We ran r2SCAN on the (11-20) surface of ordered In<sub>0.5</sub>Ga<sub>0.5</sub>Te<sub>0.5</sub>Se<sub>0.5</sub> (space group #160) and found that its surface energy σ is 0.59 J m⁻².
We ran r2SCAN+rVV10 on the (02-21) surface of S (space group R-3) and found that its surface energy σ is 0.18 J m⁻².
We ran r2SCAN on the (021) surface of Cu2ZnGeTeS3 (space group Cm) (remark: may be polar) and found that its surface energy σ is 0.45 J m⁻².
We ran r2SCAN on the (11-24) surface of BaCaHg4 (space group P6/mmm) and found that its surface energy σ is 0.58 J m⁻².
We ran r2SCAN+rVV10 on the (113) surface of InAl<sub>5</sub>Sb<sub>6</sub> (space group #8) and found that its surface energy σ is 0.67 J m⁻².
When the (101) surface of ScAl<sub>7</sub>P<sub>8</sub> (space group #115) is calculated with r2SCAN (remark: may be polar), the surface energy σ is 1.19 J m⁻².
We ran r2SCAN+U on the (10-11) surface of Bi<sub>2</sub>MnHfO<sub>6</sub> (space group #146) (remark: may be polar) and found that its surface energy σ is 0.89 J m⁻².
When the (101) surface of Na<sub>4</sub>SnO<sub>4</sub> (space group #2) is calculated with r2SCAN, the surface energy σ is 0.60 J m⁻².
When the (120) surface of ScTi<sub>4</sub>C<sub>4</sub>O (space group #84) is calculated with r2SCAN, the surface energy σ is 1.63 J m⁻².
When the (112) surface of CaZnAlSbO<sub>6</sub> (space group #86) is calculated with r2SCAN (remark: may be polar), the surface energy σ is 1.69 J m⁻².
We ran r2SCAN on the (310) surface of Mg4In (space group I4/m) and found that its surface energy σ is 0.76 J m⁻².
When the (10-12) surface of ScBeSi (space group #194) is calculated with r2SCAN+rVV10, the surface energy σ is 1.83 J m⁻².